| crystal | symmetry | case | method | remark | result |
|---|---|---|---|---|---|
| Ag | R-3m | (10-11) surface, 9.8 Å film | LDA | - | density of states within about 0.2 eV of the Fermi level 0.280 states/eV per atom |
| InAlS3 | R3c | - | SevenNet-0 (machine-learned potential) | - | lowest optical phonon at the zone centre (negative if imaginary) 73.09 cm⁻¹ |
| GaCs3Cl6 | Fm-3m, no. 225 | - | WC | - | volume 33.1 Å³/atom |
| indium phosphide (InP) | I-4m2, no. 119 | Sn substituting for In, -0.5% biaxial strain in the (001) plane, 1/16 doping | PBE | doubtful | substitution energy 0.82 eV |